Crystal & Symmetry & System & Functional & Remark & Result \\
\hline
the reaction cyclo[CH(CH2CH3)CH2CH2CH2CH2CH2]* → cyclo[C(CH2CH3)CH2CH2CH2CH2CH2]* + H* on Ru(0001) & - & - & RPBE//rev-vdW-DF2 & the reactant is unbound in this method, so this means little & energy barrier for the surface reaction from the adsorbed initial state 1.28 eV \\
4H-SiC & #186 & (F_C + P_Si) complex, 4H polytype, charge +1, spin 1/2, on the hexagonal site of Si and the quasi-cubic site of C, about C1 symmetry, nucleus: Si with 4 C at 1.88 to 1.90 Å, 2.96 Å from the atom with the most spin & PBEsol on HSE06 geometries & the isotropic part lacks core polarization & ²⁹Si isotropic hyperfine coupling constant -19.1 MHz; ²⁹Si anisotropic hyperfine parameter b (with A∥ = a + 2b) -1.60 MHz \\
Si(100)-(2×1), with one F on each dimer atom & - & etch step F2(g) → F (on a further Si and a further Si) + F (on a further Si), with the surface's Si-Si parted (the first reaction of F2 near the Si-O back bond of (*O)2(*SiF)SiF; O inserted in two of its back bonds), 1.18 nm² cell & r2SCAN+rVV10 & this method missed its lab check on barriers; another bond may react more easily; the saddle may be that of another motion & activation energy from the adsorbed state 0.03 eV; transition-state energy relative to the separated reactants -0.15 eV; backward activation energy Ea,b 5.87 eV; overall barrier height (largest energy of any state relative to any preceding state) 0.03 eV \\
non-crystalline SiO2 carrying 4.1 Si-CH3 terminations per nm² of surface & - & Hf atom (bonded to 4 F, and to 2 O of the surface) of intact adsorbed HfF4, coverage 0.69 per nm² & HSE06 ΔSCF on r2SCAN+rVV10 geometries & not checked against measurements; one small patch, and a learned potential made the glass; less sure for a transition metal in a compound & ΔEB(Hf 4f7/2) relative to Hf bound to 4 F in HfF4(g) -2.86 eV \\
clean Ge(001) 2×1 & - & reaction Al (adatom) + Ge (top layer) → Al (top layer) + Ge (adatom) (an adatom's exchange into the top layer), 2.56 nm² cell & rev-vdW-DF2//r2SCAN+rVV10 & not checked against measurements & reaction energy ΔE 0.06 eV; E_rxn to the product, at the best site located 0.00 eV \\
non-crystalline InGaZnO4 & - & Ga atom (bonded to 5 O; 3.94 Å from the defect) at an O vacancy holding one H (charge +1; as H on metal; the missing O was bonded to 2 In and 1 Ga; nearest metals Ga at 1.9 Å, In at 2.1 Å, In at 2.7 Å, In at 3.5 Å and In at 3.6 Å) & r2SCAN & such values missed their lab check; a learned potential made the glass & C_Q (e²qQ/h) of ⁷¹Ga -13.5 MHz; electric field gradient asymmetry parameter 0.79 \\
gaseous SiMe3(NC4H8)⁺ & - & doublet, cation of: trimethyl(pyrrolidino)silane & ωB97X-D3(BJ) & - & Hirshfeld atomic charge of Si 0.46 e; net Hirshfeld charge of each methyl (CH3) ligand -0.01 e; Hirshfeld charge on the pyrrolidino ligand 0.56 e; integrated spin density on the Si atom (Hirshfeld partitioning) 0.03; Hirshfeld spin population on each methyl ligand 0.01; Hirshfeld spin population on the pyrrolidino ligand 0.93 \\
m-HfO2 & - & C_Hf, neutral, C relaxed off the site, like an interstitial beside a vacancy & r2SCAN & - & C–O distance (7th nearest O among the neighbors of C and of its original site) 3.27 angstrom; C–O bond-stretching force constant (7th closest O atom among the neighbours of C and of its original site) -0.6 eV/Å²; C–O distance (8th nearest O among the neighbors of C and of its original site) 3.30 angstrom; C–O bond-stretching force constant (8th closest O atom among the neighbours of C and of its original site) -0.6 eV/Å² \\